CrNb3O6 in P1 / r2SCAN+U (remark: the magnetic order is undecided) / magnetic moment per atom 0.00 μ_B/atom
Mn2Rh in Cmcm, (010) face / r2SCAN meta-GGA / electron work function 4.24 eV
YSe2S in Cmcm / HSE06+D3 / calculated density 5.61 g cm⁻³ / formation energy with respect to competing phases -13 meV per atom
Cu2TcI6 in P21/c, (010) surface / r2SCAN meta-GGA / specific surface energy 0.04 J/m^2
LiCaBi in Pnma / HSE06 hybrid DFT / magnetic moment per atom 0.00 μ_B/atom
rocksalt KBr in Fm-3m / r2SCAN+rVV10 / calculated density 2.83 g cm⁻³ / E_coh per atom 3.18 eV/atom [lab value: density = 2.74 g/cm³ (cubic, single crystal, 298 K), cohesive energy = 140.8 kcal/mol (298 K)]
Na2GaH5 in C2/c / r2SCAN+rVV10 / magnetic moment per atom 0.00 μ_B/atom
Li2AcIn in Fm-3m / r2SCAN+rVV10 / formation energy -0.33 eV/atom
BaCN2 in R-3c / r2SCAN meta-GGA / formation energy -0.89 eV/atom [lab value: BaCN2 (phase not stated): formation enthalpy = -63.6 kcal/mol (298 K)]
Zr3S4 in Cmmm / r2SCAN meta-GGA / bulk modulus B0 103 GPa
Cs2Bi2O5 in Imma / r2SCAN+rVV10 / calculated density 7.53 g cm⁻³ / formation energy with respect to competing phases 67 meV per atom / E_coh per atom 3.62 eV/atom / DOS at the Fermi level 0.09 per eV per atom
Ca2BiO2(AsO4) in Cmc21, (010) surface / r2SCAN meta-GGA / specific surface energy 0.62 J/m^2